Calculated properties

anatase TiO₂ supercell of 16 formula units with 2 Ti replaced by Lu and 1 O vacancy, lowest-energy configuration found, zero stress
functional: DFT-LDA
remark: the same calculation in r2SCAN+rVV10 missed its lab check; the rutile cell can't hold a distortion that may lower it; these methods wrongly put other TiO2 phases below rutile
energy relative to rutile: -19.8 meV per formula unit

4H-carborundum in P6₃mc, #186, F_C-V_Si, 4H polytype, charge +2, spin 3/2, on the hexagonal site of Si and the quasi-cubic site of C, about Cs symmetry, nucleus: Si with 4 C at 1.85 to 1.90 Å, 1.85 Å from the atom with the most spin, mean of 2 alike, the higher in isotropic coupling's size of 2 such
functional: DD-PBE0 on HSE06 geometries
remark: a state with opposed spins is lower; not HSE06's ground state; the isotropic part lacks core polarization
Si-29 contact hyperfine constant: 10.2 MHz
anisotropic ²⁹Si hyperfine constant b (A∥ = a + 2b): -0.14 MHz

bare NiAl(110), surface Ni atom (bonded to H, 6 Al and 4 Ni; 0.1 Å below the adsorbate-free surface's top heavy atom; one of 2 alike) beside reacted H2Se (split into Se (on Al and Ni) and 2 × H (on Ni)), coverage 1.08 per nm²
functional: r2SCAN ΔSCF on r2SCAN+rVV10 geometries
remark: its lab check passed, but had no case like this; other products may be lower
Ni 2p3/2 XPS peak position on a Fermi-referenced binding-energy scale calibrated with one measured line: 852.72 eV
Ni 2p3/2 BE shift from the substrate signal: -0.15 eV
initial-state contribution to the Ni 2p3/2 core-level shift relative to the substrate peak: -0.12 eV
screening component of the substrate-referenced nickel 2p3/2 binding-energy shift: -0.03 eV

gas-phase reaction ZrCl3(dmp) → ZrCl3 + dmp, dmp: 3-dimethylaminopropyl
functional: CCSD(T)//PBE0-D3(BJ)
remark: not checked against measurements
bond dissociation energy at 298 K (as an enthalpy): 375.9 kJ mol⁻¹

N vacancy close to the Si(111)/Si₃N₄ interface, 4.2 Å from interface 2 in a-Si₃N₄, coordinated by 3 Si
functional: HSE06 hybrid DFT
remark: one site in one model
net spin moment, q = -1: 0.00 μB
shortest Si-Si distance across the vacancy in charge state -1: 2.46 angstrom

Li adatom on free-standing graphene with a divacancy having 4 edge C atoms substituted by N
functional: r2SCAN+rVV10
remark: this method missed its lab check
binding energy at the most stable site, relative to the free atom (positive = bound): 5.31 eV
ΔE at the most stable site vs. bulk Li: -3.69 eV
most favorable site energy, adatom on the perfect sheet as reference: -3.92 eV

hydroxylated bixbyite In₂O₃(111) slab carrying 3.4 bridge-bonded OH per nm², band of the O-H stretch of OH bonded to three In (one mode per cell) at the reacting site before the step O-H* + MoO2Cl2 → O-MoO2Cl* + HCl, 1.8 nm² surface cell
functional: rev-vdW-DF2
remark: not checked against measurements
IIR per cell (E ⊥ surface): 15 km/mol

(2×1)-reconstructed Si(100) carrying one F on every dimer atom, etch step (*Si)2SiF2 + H(g) → (*Si)SiHF2 + *Si• (H• breaking the Si-Si back bond; once the site has reacted with 1 F2), 1.18 nm² supercell
functional: r2SCAN+rVV10
remark: not checked against measurements; its electronic state is in doubt
energy change of reaction from isolated reactants to product, best site found: -1.37 eV

Ru(C₂H₅)(CO)₂* dissociation into Ru(C₂H₅)(CO)* and CO* on Ru(101̄1)
functional: RPBE//rev-vdW-DF2
intrinsic activation energy of the surface step, from the adsorbed reactant: 0.01 eV

a rearranged form of amorphous Al2O3 with OH, after adsorbing 3.6 HF per nm², 1.11 nm² cell
functional: r2SCAN+rVV10
remark: a rebuilt layer, which a real surface needn't reach; one patch of a glass that a learned potential made
initial mean Bader charge of surface O later bonded to 1 added H: -1.58 e
mean Bader charge of surface O bonded to 1 added H, after modification: -1.40 e
starting mean length of the surviving O–Al back bonds at surface O to which 1 added H will be bonded: 1.916 angstrom
mean d(O–Al) of intact back bonds, post-modification, surface O with 1 added H: 1.928 angstrom

tetragonal (P42/nmc) HfO2 with Ce on 12.5% of the cation sites, clamped to the polar phase's (001) plane at +2% biaxial strain, in its own lowest orientation, one quasi-random Hf28Ce4O64 cell
functional: r2SCAN meta-GGA
remark: the same calculation in r2SCAN+rVV10 missed its lab check; the tetragonal cell is distorted, and is tetragonal only on average
orientationally averaged static dielectric constant, clamped cell: 19.3
static εzz at fixed strain, z along the film normal and the fourfold axis normal to z: 21.0
lowest eigenvalue of the clamped static dielectric tensor: 15.0
intermediate principal component of the static permittivity tensor (clamped): 20.8
maximum principal value of the clamped static dielectric tensor (constant strain): 22.2

low-density amorphous structure of InGaZnO₄ at 5.53 grams per cubic centimetre, O atom (bonded to 2 In and 1 Zn at 1.86 to 2.15 Å), no defects, quench #5
functional: LAK on r2SCAN geometries
remark: such values missed their lab check; a learned potential made the glass
nuclear quadrupole coupling constant C_Q of ¹⁷O: 4.46 MHz

gas-phase ion-pair formation e⁻ + RuMe(CO) → Ru(CO)⁺ + CH3⁻ + e⁻
functional: PBE0-D3(BJ)//ωB97X-D3(BJ)
remark: not checked against measurements
thermodynamic threshold (T = 0 K): 9.94 eV

NbCl₅ adsorbed on monolayer MoS₂ (freestanding), non-dissociative adsorption, θ = 0.72 nm⁻²
functional: RPBE-D3//r2SCAN+rVV10
remark: not checked against measurements
electronic adsorption energy ΔE_ads, exothermic negative: -0.53 eV

second transition state in the aqueous cleavage of the Al-F bond of AlF2(H2O)3-F by HF, 3 further explicit waters, etchant at 1 mol/L, a path on which the metal first binds the new group; at this point: Al-F breaks and H transfer
functional: ωB97M-V/SMD//B3LYP-D4
WBI of the Al–F bond to the leaving group: 0.12
IAO-derived charge of the aluminum center: 1.56 e
IAO charge q(F) of the leaving atom: -0.52 e

pair of neutral Ne and Ir atoms in vacuum, lowest electronic state found, relative to the separated-atom limit
functional: scalar-relativistic LDA
remark: not checked against measurements; lacks spin-orbit coupling, which matters here
interaction energy ΔE_int at 1.5 Å: 6.783 eV
interaction energy ΔE_int at 1.6 Å: 3.986 eV
interaction energy ΔE_int at 1.8 Å: 1.523 eV
interaction energy ΔE_int at 2 Å: 0.736 eV
interaction energy ΔE_int at 2.2 Å: 0.227 eV
interaction energy ΔE_int at 2.4 Å: 0.032 eV